DFT results

Ca$_4$BiSe$_2$Cl (I4/mmm, #139) by MACE-MPA-0 (machine-learned potential) → shear modulus (Hill average) 25.18 GPa, Young's modulus (Hill average) 62.24 GPa, elastic constant C11 93.25 GPa, elastic constant C12 17.81 GPa, elastic constant C13 16.23 GPa, elastic constant C33 69.82 GPa
Pb7STe6 (R-3m) by PET-OMAD-S (machine-learned potential) → shear modulus (Hill average) 20.58 GPa, Young's modulus (Hill average) 53.25 GPa, elastic constant C11 70.57 GPa, elastic constant C12 23.10 GPa, elastic constant C13 36.62 GPa, elastic constant C33 53.50 GPa
Ce$_2$Li$_2$O$_2$TeS (Imma, #74) by MACE-MPA-0 (machine-learned potential) → shear modulus (Hill average) 34.22 GPa, Young's modulus (Hill average) 83.10 GPa, Poisson's ratio (Hill average) 0.214, longitudinal speed of sound in a polycrystal 4.193 km/s, transverse speed of sound in a polycrystal 2.529 km/s, elastic Debye temperature 312.9 K
Pd$_2$Rh$_2$Cu (Cmcm, #63) by SevenNet-0 (machine-learned potential) → shear modulus (Hill average) 49.61 GPa, Young's modulus (Hill average) 136.9 GPa, Poisson's ratio (Hill average) 0.380, longitudinal speed of sound in a polycrystal 4.785 km/s, transverse speed of sound in a polycrystal 2.106 km/s, elastic Debye temperature 291.5 K
In$_2$Ga$_5$P$_6$Sb (R3m, #160) by PET-OMat-S (machine-learned potential) → shear modulus (Hill average) 30.54 GPa, Young's modulus (Hill average) 78.86 GPa, elastic constant C11 113.2 GPa, elastic constant C12 37.83 GPa, elastic constant C13 34.33 GPa, elastic constant C33 127.5 GPa
Pd$_4$Au$_5$ (C2/m, #12) by PET-MAD-S 1.6 (machine-learned potential) → shear modulus (Hill average) 35.03 GPa, Young's modulus (Hill average) 96.70 GPa, Poisson's ratio (Hill average) 0.380, longitudinal speed of sound in a polycrystal 3.385 km/s, transverse speed of sound in a polycrystal 1.489 km/s, elastic Debye temperature 196.7 K
NaIrS$_2$ (P$\bar{3}$m1, #164) by MACE-MPA-0+D3(BJ) (machine-learned potential) → shear modulus (Hill average) 31.41 GPa, Young's modulus (Hill average) 80.40 GPa, elastic constant C11 149.9 GPa, elastic constant C12 53.85 GPa, elastic constant C13 21.12 GPa, elastic constant C33 86.86 GPa
ZnSb$_2$Te (R3m, #160) by PBEsol+D3 → shear modulus (Hill average) 18.28 GPa, Young's modulus (Hill average) 48.36 GPa, elastic constant C11 71.67 GPa, elastic constant C12 35.94 GPa, elastic constant C13 30.49 GPa
MgPd$_4$Pt$_4$ (I4/mmm, #139) by PET-OMat-S (machine-learned potential) → shear modulus (Hill average) 56.90 GPa, Young's modulus (Hill average) 154.4 GPa, elastic constant C11 299.3 GPa, elastic constant C12 101.8 GPa, elastic constant C13 148.8 GPa, elastic constant C33 225.9 GPa
BaSrCaLaTe$_4$ (P2/m, #10) by PET-OMat-S (machine-learned potential) → shear modulus (Hill average) 20.49 GPa, Young's modulus (Hill average) 52.09 GPa, Poisson's ratio (Hill average) 0.272, longitudinal speed of sound in a polycrystal 3.555 km/s, transverse speed of sound in a polycrystal 1.991 km/s, elastic Debye temperature 198.5 K
BaF₆Nb (Fm3̄m) by PET-MAD-S 1.6 (machine-learned potential) → shear modulus (Hill average) 11.25 GPa, Young's modulus (Hill average) 31.05 GPa, elastic constant C11 94.99 GPa, elastic constant C12 17.39 GPa, elastic constant C44 3.20 GPa, Poisson's ratio (Hill average) 0.380
titanium tritelluride (P4/mmm, #123), with the lattice vectors of SnTe$_3$ by MACE-MPA-0 (machine-learned potential) → shear modulus (Hill average) 11.64 GPa, Young's modulus (Hill average) 30.79 GPa, elastic constant C11 39.60 GPa, elastic constant C12 29.12 GPa, elastic constant C13 11.92 GPa, elastic constant C33 76.28 GPa
FeNiAs (P$\bar{6}$2m, #189) by SevenNet-0 (machine-learned potential) → shear modulus (Hill average) 16.19 GPa, Young's modulus (Hill average) 46.36 GPa, elastic constant C11 163.8 GPa, elastic constant C12 120.4 GPa, elastic constant C13 84.92 GPa, elastic constant C33 128.9 GPa
Pd3AuIn5Sn3 (Cm) by SevenNet-0 (machine-learned potential) → shear modulus (Hill average) 12.41 GPa, Young's modulus (Hill average) 34.99 GPa, Poisson's ratio (Hill average) 0.410, longitudinal speed of sound in a polycrystal 3.078 km/s, transverse speed of sound in a polycrystal 1.204 km/s, elastic Debye temperature 142.1 K
Hf2Zr4CoSn2 (Amm2) by MACE-MPA-0 (machine-learned potential) → shear modulus (Hill average) 46.17 GPa, Young's modulus (Hill average) 121.5 GPa, Poisson's ratio (Hill average) 0.316, longitudinal speed of sound in a polycrystal 4.380 km/s, transverse speed of sound in a polycrystal 2.271 km/s, elastic Debye temperature 274.4 K
TiMn2Ga (P4/mmm) by MACE-MPA-0 (machine-learned potential) → shear modulus (Hill average) 60.55 GPa, Young's modulus (Hill average) 155.5 GPa, elastic constant C11 228.1 GPa, elastic constant C12 81.66 GPa, elastic constant C13 103.8 GPa, elastic constant C33 114.2 GPa